DFT results

At the r²SCAN level, Bi12 O20 Po1 (I23, #197) shows an electron density-of-states effective mass of 1.37 m₀, an electron effective mass in the lightest direction of 0.67 m₀, a m*e along the heaviest axis of 0.67 m₀, an energy separation to the next conduction band at the CBM of 0.00 eV, a DOS effective mass md* for holes of 17.86 m₀ and a hole effective mass in the lightest direction of 22.60 m₀.
According to r²SCAN+rVV10, Ge1 Pt1 Te1 (Pca21, #29) has an electron density-of-states effective mass of 0.79 m₀, an electron effective mass in the lightest direction of 0.38 m₀, a m*e along the heaviest axis of 0.80 m₀, an energy separation to the next conduction band at the CBM of 0.44 eV, a DOS effective mass md* for holes of 0.70 m₀ and a hole effective mass in the lightest direction of 0.18 m₀.
According to r²SCAN+U+rVV10, Cr1 O3 Tl1 (R3c, #161) has an electron density-of-states effective mass of 0.41 m₀, a minimum CB to CB+1 separation ΔE_min around the CBM of 1.24 eV, an electron effective mass in the lightest direction of 0.42 m₀, a m*e along the heaviest axis of 0.43 m₀, an energy separation to the next conduction band at the CBM of 1.33 eV and a DOS effective mass md* for holes of 11.35 m₀.
According to r²SCAN, Bi1 Li7 O6 (R3, #146) has an electron density-of-states effective mass of 0.81 m₀, an electron effective mass in the lightest direction of 0.72 m₀, a m*e along the heaviest axis of 0.94 m₀, an energy separation to the next conduction band at the CBM of 4.63 eV, a DOS effective mass md* for holes of 18.41 m₀ and a hole effective mass in the lightest direction of 5.79 m₀.